PBE hop and exchange barriers with kinetic Monte Carlo predicts that the Au/Pd(100) system at a strain of −2%, a growth temperature of 320 K and a deposition flux of 0.15 monolayers/s has a fraction of atoms exchanged into the seed layer of 0.0 %.
PBE hop and exchange barriers with kinetic Monte Carlo gives Al/Al(100) at 270 K and 0.17 ML/s a fraction of atoms exchanged into the seed layer of 0.0 %.
PBE hop and exchange barriers with kinetic Monte Carlo predicts that Pd/Rh(100) (T = 400 K, F = 0.02 ML/s) has a fraction of atoms exchanged into the seed layer of 0.0 %.